With DFT-LDA, we obtain for ordered NiBr0.5Cl1.5 [P-1] (P-1 order with 43% unlike pairs) (remark: doubtful: it includes the strain energy of another functional's geometry) an energy relative to the P1 order with 50% unlike pairs of 2.911 meV/atom.